When a surface Ru atom (bonded to 6 Al and 4 Ru, and to Ti of the adsorbate; 0.2 Å below the adsorbate-free surface's top heavy atom) beside intact adsorbed TiCl4 on bare RuAl(110) (coverage 1.00 per nm²) is calculated with PBEsol ΔSCF on r2SCAN+rVV10 geometries (remark: its lab check passed, but had no case like this; partly dissociated, with a bond stretched by over 18%; at best metastable, as a reacted form is lower), the Ru 3d5/2 BE shift from the substrate signal is 0.42 eV.